Calculated properties

crystal & case & method & remark & result \\
\hline
oxygen interstitial near the heterointerface of an amorphous SiO$_2$ film on amorphous InGaZnO$_4$ & 5.1 Å into amorphous InGaZnO$_4$ from interface 1, bonded to 1 O at charge +2 and to 1 Ga + 1 In + 1 Zn at charge 0 & HSE06 hybrid DFT & one site in one model; a metastable level; includes a wider rearrangement of the stack; the defect moves or rebonds away from this site; its depth differs with its charge; this method missed its lab check & Fermi level above the amorphous InGaZnO$_4$ VBM at which charge states +1 and 0 have equal formation energy 1.45 eV; E$_{CBM}$(a-InGaZnO$_4$) − ε(+1/0) 1.18 eV; Fermi level above the amorphous SiO$_2$ VBM at which charge states +1 and 0 have equal formation energy 1.82 eV; E$_{CBM}$(a-SiO$_2$) − ε(+1/0) 5.66 eV \\
oxygen interstitial near the heterointerface of an amorphous Al$_2$O$_3$ film on amorphous InGaZnO$_4$ & host a-InGaZnO$_4$, depth from interface 1: 4.4 Å, bonded neighbors: 2 O at q = +2, 2 Ga and 1 Zn at q = -2 & HISS & one site in one model; a metastable level in HSE06; the defect moves or rebonds away from this site; its depth differs with its charge; the same calculation in HSE06 missed its lab check & Fermi level above the amorphous InGaZnO$_4$ VBM at which charge states +1 and 0 have equal formation energy 1.26 eV \\